| crystal | case | theory | remark | C 1s binding energy (referenced to the vacuum level of the adsorbate-free surface, calibrated to one measured line) [eV] |
|---|---|---|---|---|
| AlN(10-10) (clean surface) | C atom (in C9H24HfN3; bonded to 3 H and N; C-N 1.45 Å; one of 2 alike) of reacted Hf(NEtMe)4 (split into C9H24HfN3 (on Al and N) and C3H8N (on Al)), coverage 0.59 per nm² | r2SCAN ΔSCF on r2SCAN+rVV10 geometries | its lab check passed, but had no case like this; other products may be lower | 290.95 |
| a-Al<sub>2</sub>O<sub>3</sub> (7.2 OH/nm²) | C atom (bonded to 3 H and C; one of 8 alike) of intact adsorbed Hf(NEt2)4, coverage 0.45 per nm² | HSE06 ΔSCF on r2SCAN+rVV10 geometries | its lab check passed, but had no case like this; one small patch, and a learned potential made the glass; the surface is metastable, as it has a lower form; at best metastable, as a reacted form is lower | 289.09 |